Computed values

1. LiMgAgHg (F-43m): DFT (r2SCAN) magnetic moment 0.00 μB per atom
2. GaSe (P-6m2): DFT (r2SCAN) density 4.80 g/cm³, energy above competing phases -95 meV/atom, cohesive energy 3.38 eV/atom; vs experimental value: GaSe (phase not stated): density 5 g/cm³
3. BaSmCu<sub>2</sub>O<sub>5</sub> (P4/mmm, #123): PBEsol, Reuss's bound at 300 K Reuss bulk modulus at 300 K by PBEsol 129.6 GPa
4. CaRh<sub>2</sub>Ge<sub>2</sub> (I4/mmm, #139): r²SCAN, for the best-conducting or the mean polarisation energy of the lowest plasmon for the best-conducting or the mean polarisation 14.58 eV
5. Sr<sub>2</sub>Mg<sub>3</sub>Ag (R-3m, #166), wavelength: 300, thickness: 10: DFT-PBE least plasma energy over polarisations 4.03 eV, reflectance at 300 nm 43 %, plasmonic quality −ε1/ε2 at 300 nm 0.63, lightness L* 91, redness a* -3, yellowness b* 16
6. CsNbB<sub>2</sub>O<sub>6</sub> (Pmn2<sub>1</sub>, #31): DFT (r2SCAN) electron effective mass 1.09 electron masses
7. PbV<sub>2</sub>Cl<sub>6</sub> (R3, #146): r²SCAN+rVV10 volume 24.4 Å³ per atom
8. CsCaAuHg3 (P3m1): DFT (r2SCAN) phonon-limited resistivity at 300 K 49.9 μΩ cm